DFT results

| Formula | Case | Method | Remark | Energy cost of releasing the etch product from the surface into the gas phase [eV] |
|---|---|---|---|---|
| fluorinated monoclinic HfO2(-111), with 18.3 F per nm² | reaction Hf(NMe3)* + 4 F* → Hf vacancy + HfF4(NMe3)(g) at a top Hf atom (originally bonded to 6 F; already out on the surface, 6.3 Å from its lattice site), in a rebuilt form of the surface, 1.31 nm² cell | RPBE//r2SCAN+rVV10 | not checked against measurements; the surface has many rebuilt forms, and lower ones may exist; the surface is metastable, as it has a lower form | 0.60 |